Task: estimate the DFT-r2SCAN result for the (100) surface of Sr3Al2Sn2 [Immm] (4.5 Å film).
Answer: average nearest-neighbor distance 2.927 Å, geometric slab thickness excluding atomic radii 2.941 Å and shortest interatomic distance 2.531 Å

Task: estimate the DFT (LDA) result for CaO4Cl2 [Ccce].
Answer: harmonic mean of the directional hole effective masses 2.844 m_e

Task: estimate the DFT-r2SCAN result for ordered Sr0.5Ca0.5ZrO3 [I-42m].
Answer: calculated band gap 4.32 eV

Task: estimate the r²SCANh result for Br substituting for Te (6-fold site) in AgTeO3 [P21/m] (1 in 8).
Answer: calculated largest Eg near the Fermi energy 1.359 eV, calculated energy gap between occupied and unoccupied states 1.124 eV, net magnetic moment of the simulation cell (spin only) 1 Bohr magnetons and largest local magnetic moment (spin contribution) 0.413 Bohr magnetons

Q: What does DFT-HSE06 give for EuRu2As2(1 0 1) surface [I4/mmm] (d_slab = 11.6 Å)?
A: The calculated band gap is 0.00 eV.

Task: estimate the HSE12s result for Sr6Te3S2Se [C2].
Answer: calculated band gap 2.57 eV

Q: What does DFT-PBEsol give for titanium incorporated on the indium sublattice in InSbF6 [C2/m] (substituted fraction x = 1/4) (remark: doubtful: it relaxed to a cell whose proportions differ from the given one's by over 8%)?
A: The ΔE_sub is -3.12 eV.

Task: estimate the vdW-DF-C09 result for a (001) film of RhPtPd4 (about 13 Å thick (on the ordered crystal's own axes), with Ag for the outermost Pd).
Answer: net magnetic moment μ 0.20 μ_B/atom